{"formula": "ZnGa2O4", "sg": "I41/amd", "case": "palladium on the gallium site (Pd_Ga), 1 in 8", "xc": "vdW-DF2", "remark": "doubtful: it includes the strain energy of another functional's geometry", "ΔE_sub [eV]": 3.93}
{"formula": "MoAl5", "sg": "R-3c", "case": "Cd substituting for Mo, 1 in 8", "xc": "rev-vdW-DF2", "remark": "doubtful: it includes the strain energy of another functional's geometry", "ΔE_sub [eV]": 3.26}
{"formula": "tetragonal SrTiO3", "case": "potassium on the strontium site (K_Sr), 1 in 8", "xc": "r2SCAN+rVV10", "ΔE_sub [eV]": 4.80}
{"formula": "CsRbNa2S2", "sg": "P4mm", "case": "lithium on the sodium site (Li_Na), 1 in 8", "xc": "DFT (r2SCAN)", "ΔE_sub [eV]": -0.15}
{"formula": "In4P2AsSb", "sg": "Pmm2", "case": "bismuth on the phosphorus site (Bi_P) (site 3 of 3), 1 in 8", "xc": "vdW-DF3-opt1", "ΔE_sub [eV]": 0.57}
{"formula": "Hf4ZnGeC2", "sg": "P-6m2", "case": "tantalum on the hafnium site (Ta_Hf) (site 2 of 2), 1 in 16", "xc": "hybrid DFT (HSE06)", "ΔE_sub [eV]": 0.22}
{"formula": "V6RuCo", "sg": "Pm-3", "case": "Ni substituting for Co, 1 in 4", "xc": "r2SCAN+rVV10", "ΔE_sub [eV]": -0.09}
{"formula": "1T-SnSe2", "sg": "P-3m1", "case": "lutetium on the tin site (Lu_Sn), 1 in 9", "xc": "rVV10", "ΔE_sub [eV]": -2.58}